bare, unpassivated amorphous InGaZnO₄, surface Zn atom (bonded to 4 O; 1.7 Å below the adsorbate-free surface's top heavy atom) beside reacted ZnEt2 (split into C2H5Zn (on O) and C2H5 (on In)), areal coverage of 0.86 per square nanometer
functional: HSE06 ΔSCF on r2SCAN+rVV10 geometries
remark: its lab check passed, but had no case like this; one small patch, and a learned potential made the glass; its calibration, in a metal, may not carry over; other products may be lower
core-level Zn 2p3/2 binding energy (from the vacuum level of the adsorbate-free surface, calibrated to one measured line): 1027.64 eV